DFT results

We ran r2SCAN on Sc6NbIn5 (space group Cmmm) and found that its absorption of a small sphere in water (400 to 700 nm) is 14 μm²/μm³ and its absorption of a small sphere in water (700 to 1350 nm) is 4.6 μm²/μm³.
When Pb6Se5S (space group C2/m) is calculated with HSE06, the calculated least direct gap is 0.73 eV, the calculated band gap with spin-orbit coupling is 0.17 eV and the calculated least direct gap with spin-orbit coupling is 0.17 eV.